Simulation summary

## GeNBr (C2)
r2SCAN+rVV10 results
net spin moment: 0.00 Bohr magnetons per atom

## LuMn$_4$GeP (Pmn2$_1$)
r2SCAN results
net spin moment: 0.00 Bohr magnetons per atom

## K$_2$LiScAs$_2$ (Ibam)
HSEsol results
net spin moment: 0.00 Bohr magnetons per atom

## cesium telluride (Fm$\bar{3}$m)
r2SCAN+rVV10 results
net spin moment: 0.00 Bohr magnetons per atom